r2SCAN+rVV10//rev-vdW-DF2 gives the conversion of adsorbed CH3C(CH2)CC(CH2)CH3 and adsorbed oxygen into adsorbed CH3C(CH)CC(CH2)CH3 and adsorbed OH on Ru(10-11) (remark: not checked against measurements) a reaction energy with each species adsorbed separately of -0.06 eV.
HSE06-D3(BJ)//r2SCAN+rVV10 with a CCSD(T) cluster correction predicts that the etch step (*Si)2(*SiCl)Si• + FNO(g) → (*Si)2(*SiCl)SiF + NO(g) (the dangling bond taking F from FNO) on Si(100)-2×1 with the dangling bond of every dimer atom saturated by one Cl (1.18 nm² surface cell) (remark: not checked against measurements; its electronic state is in doubt) has a ΔE_rxn from isolated reactants to adsorbed products (before desorption) of -3.27 eV and an energy required to desorb the volatile reaction product of 0.07 eV.
rev-vdW-DF2 predicts that the reaction SiHF2* → SiHF* + F* on Si/Ti-terminated C54-TiSi2(131) (axes a < b < c) (remark: not checked against measurements) has a reaction energy with each species adsorbed separately of -0.36 eV.
RPBE//r2SCAN+rVV10 gives the etch step (*N)2(*NH)Si(NH2) + HI(g) → (*N)2(*NH)SiI + NH3(g) (HI replacing NH2) on β-Si3N4(0001) with a NH2 coverage of 6.0 nm⁻² and a NH coverage of 6.0 nm⁻² (1.50 nm² surface cell) (remark: not checked against measurements) a reaction energy from the separated reactants to the separated products of -0.26 eV, an energy of reaction from the isolated reactants to the adsorbed products, without desorption of -0.28 eV and an energy of the desorbed gaseous product relative to its adsorbed state of 0.02 eV.
RPBE//rev-vdW-DF2 predicts that NH3* dissociation to NH2* + H* on NH/Ir(111) with 5.8 NH species/nm² (surface cell area 1.03 nm²) (remark: not checked against measurements) has a reaction energy with each species adsorbed separately of 0.45 eV.
optB88-vdW//r2SCAN+rVV10 predicts that the reaction [C6H5N]H* + TiCl4 → [C6H5N]TiCl3* + HCl at a full inhibitor layer of aniline (bound by aniline → C6H6N* + ½ H2; 4.5 per nm²), less one molecule per cell, on bare TiN(100) (1.78 nm² cell) (remark: not checked against measurements) has a reaction energy from the separated reactants to the separated products of -1.04 eV.
RPBE//rev-vdW-DF2 predicts that the dissociation of adsorbed SiI3OCH3 into adsorbed CH3O and SiI3 on the Si-terminated NbSi2(10-12) surface (remark: not checked against measurements) has a reaction energy with each species adsorbed separately of -0.89 eV.
RPBE//r2SCAN+rVV10 gives the etch step SF4(g) → F (on 2 Sr) + F (on 3 Sr and 1 Ti) + SF2 (on 2 O and 2 Sr) (SF4 breaking its S-F bond) on bare tetragonal SrTiO3(001), SrO-ended (1.21 nm² cell) (remark: not checked against measurements) a reaction energy with the separated reactants as the zero of energy of -4.06 eV.
rev-vdW-DF2 predicts that the reaction TiI4* + AlH3* → AlH3I* + TiI3* on Al-terminated γ-TiAl(110) (remark: this method puts whole depositions too far uphill; an adsorbed state has a lower form, perhaps behind a barrier; a bond is so stretched that an adsorbate may be little more than its pieces) has a reaction energy with each species adsorbed separately of -1.95 eV.
optB88-vdW//rev-vdW-DF2 predicts that Ru(OH)(ads) + H(ads) → Ru(ads) + H2O(ads) on Al-terminated RuAl(100) (remark: this method puts whole depositions too far uphill) has a reaction energy with each species adsorbed separately of 0.59 eV.
optB88-vdW//r2SCAN+rVV10 gives the reaction Si-H* + MoOCl4 → Si-MoOCl3* + HCl on (0001)-oriented 4H-SiC whose topmost Si atoms each carry one chemisorbed H (0.98 nm² supercell) (remark: not checked against measurements; a structure isn't fully relaxed; on the hexagonally stacked one of this polytype's two terraces; the product isn't quite the equation's) an energy change of reaction from isolated reactants to adsorbed products of 1.52 eV.
rev-vdW-DF2//r2SCAN+rVV10 gives the reaction PH3(g) → PH2* + H* (dissociative adsorption) at the two atoms of one dimer (bare Si and bare Si) on bare Si(001)-2×1 surface with one Sn atom buried just below the reaction site (2.36 nm² surface cell) (remark: not checked against measurements) a reaction energy with the separated reactants as the zero of energy, to the product of -2.09 eV.
r2SCAN+rVV10//rev-vdW-DF2 gives the surface dissociation step AlH2F* + * → AlHF* + H* on Al/Ir-terminated IrAl(110) (remark: this method puts whole depositions too far uphill; a bond is so stretched that an adsorbate may be little more than its pieces) a reaction energy with each species adsorbed separately of -0.21 eV.
rev-vdW-DF2 predicts that the reaction RhO(MeCp)* → RhO* + (MeCp)* on Rh(111) (remark: this method puts whole depositions too far uphill) has a reaction energy with each species adsorbed separately of 0.19 eV.
r2SCAN+rVV10 gives the reaction Mo(CO)6 → Mo(CO)5* + CO at a full inhibitor layer of HCOOH (bound by HCOOH + OH* → CHO2* + H2O; 4.1 per nm²) on amorphous SiO2 with 4.1 OH per nm² (1.45 nm² cell) (remark: not checked against measurements; one patch of a glass that a learned potential made; the slab has a lower form) an energy change of reaction from isolated reactants to adsorbed products of 0.61 eV.
RPBE//r2SCAN+rVV10 predicts that the reaction O-H* + O-Hf(NMe2)3* → (O)2Hf(NMe2)2* + HNMe2 (later ligand exchange; following O-H* + Hf(NMe2)4 → O-Hf(NMe2)3* + HNMe2; the grafted Hf is bonded to two O of the surface) on hydroxylated monoclinic ZrO2(-111), with 4.5 bridging OH per nm² (1.33 nm² cell) (remark: not checked against measurements) has a reaction energy to separated products at the most favorable site found of -0.29 eV.
r2SCAN+rVV10 gives the reaction Mo(CO)6 → Mo(CO)5* + CO on amorphous TiO2 with 4.1 OH per 100 Å² of surface (1.46 nm² supercell) (remark: not checked against measurements; one patch of a glass that a learned potential made) an energy change of reaction from isolated reactants to adsorbed products of -0.02 eV, a reaction energy from the separated reactants to the separated products of 0.21 eV and an energy cost of desorbing the volatile by-product of 0.23 eV.
rev-vdW-DF2 gives the reaction SiHBr3* → SiBr3* + H* on Si-terminated tetragonal MoSi2(112) (remark: not checked against measurements) a reaction energy with each species adsorbed separately of -1.30 eV.
optB88-vdW//rev-vdW-DF2 predicts that the H-transfer step from adsorbed CH2OH to the Mo(321) surface, CH2OH* → CHOH* + H* (remark: not checked against measurements) has a reaction energy with each species adsorbed separately of -0.11 eV.
rev-vdW-DF2 gives the reaction HCl* → Cl* + H* on Al/Sc-terminated Al3Sc(111) (remark: not checked against measurements) a reaction energy with each species adsorbed separately of -1.82 eV.
r2SCAN+rVV10//rev-vdW-DF2 gives the reaction CH2NH2* → CH2NH* + H* on Co/Si-terminated CoSi(100) (remark: not checked against measurements; the slab's lower magnetic state isn't used) a reaction energy with each species adsorbed separately of -0.03 eV.
rev-vdW-DF2//r2SCAN+rVV10 gives the reaction O-[C3H9Si]* + HfCp(NMe2)3 → O-Hf(C5H5)(NMe2)2* + [C3H9Si]NMe2 (HfCp(NMe2)3 = (cyclopentadienyl)tris(dimethylamido)hafnium) at a full inhibitor layer of (dimethylamino)trimethylsilane (bound by SiMe3(NMe2) + H* → SiC3H9* + C2H7N; 2.5 per nm²) on amorphous HfO2 with 6.7 OH per nm² (1.19 nm² cell) (remark: not checked against measurements; one patch of a glass that a learned potential made; other bonds change too) an energy change of reaction from isolated reactants to adsorbed products of 0.61 eV.
rev-vdW-DF2 gives the dissociation of Mo(OH)Cl2* into MoCl2* and OH* on Mo/N-terminated β-Mo2N(001) (remark: this method puts whole depositions too far uphill) a reaction energy with each species adsorbed separately of 0.22 eV.
r2SCAN on r2SCAN+rVV10 geometries predicts that the reaction Si-C + NH3 → Si-NH2 + H-C of one molecule with one Si-C bond in amorphous Si40O40N18C10H14 cell representing SiOCN with 11 at.% H (lowest-lying among such bonds considered) (remark: the same calculation in r2SCAN+rVV10 missed its lab check on reaction energies; the glass is a bond-switching model) has an energy of reaction from the separated gas molecule and glass, negative when energetically favored of -2.35 eV.